crystal	symmetry	case	functional	remark	anisotropic hyperfine parameter b for ¹⁰⁵Pd (A∥ = a + 2b) [MHz]
monoclinic HfO2	P21/c	Pd on Hf's site, charge -1, spin 1/2, about C1 symmetry, nucleus: Pd with 6 O at 1.97 to 2.24 Å, part of the defect and with the most spin	HSE06	transition-metal guests' couplings missed their lab check; the orbital term is left out, and may be large	-38.3